Simulation summary

formula	space group	functional	result
monoclinic C11H10Cl2N2	Cc, No. 9	r2SCAN+rVV10	electron density of states mass 18 m_e; effective density of conduction states at 300 K 1.9e+21 per cm³; distance to the next conduction band 0.00 eV; hole mass 9.1 m_e; hole density of states mass 7.5 m_e; effective density of valence states at 300 K 5.1e+20 per cm³
orthorhombic KCd2Cl5	Cmcm, No. 63	r2SCAN+rVV10	electron density of states mass 0.46 m_e; effective density of conduction states at 300 K 7.8e+18 per cm³; distance to the next conduction band 0.51 eV; hole mass 1.3 m_e; hole density of states mass 4.4 m_e; effective density of valence states at 300 K 2.3e+20 per cm³
NiScON	P4/mmm	r2SCAN	electron density of states mass 1.1 m_e; effective density of conduction states at 300 K 3e+19 per cm³; distance to the next conduction band of its spin 0.36 eV; hole mass 0.44 m_e; hole density of states mass 0.85 m_e; effective density of valence states at 300 K 2e+19 per cm³
monoclinic Cs3LaPm2S6	C2/m, No. 12	r2SCAN+rVV10	electron density of states mass 1.2 m_e; effective density of conduction states at 300 K 3.5e+19 per cm³; distance to the next conduction band 0.46 eV; hole mass 1.3 m_e; hole density of states mass 2.3 m_e; effective density of valence states at 300 K 9e+19 per cm³
monoclinic Rb3Sn2(SO4)2Cl3	C2/m, No. 12	r2SCAN	electron density of states mass 1.7 m_e; effective density of conduction states at 300 K 5.3e+19 per cm³; distance to the next conduction band 0.50 eV; hole mass 1.1 m_e; hole density of states mass 2.5 m_e; effective density of valence states at 300 K 1e+20 per cm³
monoclinic RbMnICl6	Cm, No. 8	r2SCAN+U+rVV10	electron density of states mass 1.0 m_e; effective density of conduction states at 300 K 2.7e+19 per cm³; distance to the next conduction band of its spin 0.96 eV; distance to the conduction bottom of the other spin 1.54 eV; hole mass 3.7 m_e; hole density of states mass 6.1 m_e
GeSi7O16	P3121	r2SCAN	electron density of states mass 0.57 m_e; effective density of conduction states at 300 K 1.1e+19 per cm³; distance to the next conduction band 1.01 eV; hole mass 15 m_e; hole density of states mass 12 m_e; effective density of valence states at 300 K 1.1e+21 per cm³
monoclinic Rb3Sr2UO6	C2/m, No. 12	r2SCAN+U	electron density of states mass 1.7 m_e; effective density of conduction states at 300 K 5.5e+19 per cm³; distance to the next conduction band of its spin 0.15 eV; distance to the conduction bottom of the other spin 0.16 eV; hole density of states mass 22 m_e; effective density of valence states at 300 K 2.7e+21 per cm³
Na2LiCdBr5	Cmc21	r2SCAN+rVV10	electron density of states mass 0.34 m_e; effective density of conduction states at 300 K 5.1e+18 per cm³; distance to the next conduction band 0.74 eV; hole mass 1.6 m_e; hole density of states mass 3.4 m_e; effective density of valence states at 300 K 1.6e+20 per cm³
monoclinic LiAcPuO5	C2/c, No. 15	r2SCAN	electron density of states mass 7.3 m_e; effective density of conduction states at 300 K 4.9e+20 per cm³; distance to the next conduction band of its spin 0.05 eV; hole density of states mass 22 m_e; effective density of valence states at 300 K 2.6e+21 per cm³; distance to the next valence band of its spin 0.00 eV
Rb4PaF10	C2/m	r2SCAN	electron density of states mass 11 m_e; effective density of conduction states at 300 K 8.7e+20 per cm³; distance to the next conduction band of its spin 2.90 eV; distance to the conduction bottom of the other spin 2.99 eV; hole mass 19 m_e; hole density of states mass 16 m_e
hexagonal Ca5Cr3O12Cl	P6_3, No. 173	r2SCAN+U	electron density of states mass 9.2 m_e; effective density of conduction states at 300 K 7e+20 per cm³; distance to the next conduction band of its spin 0.00 eV; distance to the conduction bottom of the other spin 0.04 eV; hole mass 13 m_e; hole density of states mass 8.8 m_e
monoclinic K3YNp2Te6	C2/m, No. 12	r2SCAN+rVV10	electron density of states mass 1.4 m_e; effective density of conduction states at 300 K 4.3e+19 per cm³; distance to the next conduction band of its spin 0.10 eV; hole mass 2.5 m_e; hole density of states mass 1.9 m_e; effective density of valence states at 300 K 6.7e+19 per cm³
trigonal Ca3Cr2H12	P-3m1, No. 164	r2SCAN	electron density of states mass 6.9 m_e; effective density of conduction states at 300 K 4.6e+20 per cm³; distance to the next conduction band of its spin 0.02 eV; hole mass 17 m_e; hole density of states mass 17 m_e; effective density of valence states at 300 K 1.7e+21 per cm³
SnGeSiO6	P312	r2SCAN	electron density of states mass 0.29 m_e; effective density of conduction states at 300 K 3.9e+18 per cm³; distance to the next conduction band 4.74 eV; hole mass 3.4 m_e; hole density of states mass 12 m_e; effective density of valence states at 300 K 1e+21 per cm³
orthorhombic Ca5Sn2P6	Pbam, No. 55	r2SCAN	electron density of states mass 0.28 m_e; effective density of conduction states at 300 K 3.7e+18 per cm³; distance to the next conduction band 0.30 eV; hole mass 0.52 m_e; hole density of states mass 1.2 m_e; effective density of valence states at 300 K 3.2e+19 per cm³